Computed values

## vacant O site near the interface of orthorhombic-phase Hf$_{0.5}$Zr$_{0.5}$O$_{2}$(100) on amorphous Al$_{2}$O$_{3}$, z = 5.1 Å into a-Al$_{2}$O$_{3}$ (z = 0 at interface 2), bonding neighbors: 3 Al
HSE06 hybrid DFT results
remark: one site in one model; a metastable level; a lower structure may be missing; this method missed its lab check
thermodynamic transition level (+2/+1) with respect to the valence band maximum of orthorhombic Hf$_{0.5}$Zr$_{0.5}$O$_{2}$: 3.42 eV
(+2/+1) CTL below the CBM of orthorhombic Hf$_{0.5}$Zr$_{0.5}$O$_{2}$: 2.15 eV
thermodynamic transition level ε(+2/+1) relative to the valence band maximum of amorphous Al$_{2}$O$_{3}$: 3.13 eV
E$_{C}$ − E$_{t}$ (+2/+1, a-Al$_{2}$O$_{3}$): 2.31 eV

## interstitial O near the orthorhombic Hf$_{0.5}$Zr$_{0.5}$O$_{2}$(100)/amorphous SiO$_{2}$ interface, amorphous SiO$_{2}$ layer, 4.4 Å away from interface 1, bonded to 2 silicon atom(s) when the charge is 0 and 2 when it is -2
TASK results
remark: one site in one model; the defect moves or rebonds away from this site; not converged with the cell's size; its depth differs with its charge; the same calculation in HSE06 missed its lab check
thermodynamic transition level (-1/-2) with respect to the valence band maximum of orthorhombic Hf$_{0.5}$Zr$_{0.5}$O$_{2}$: 4.48 eV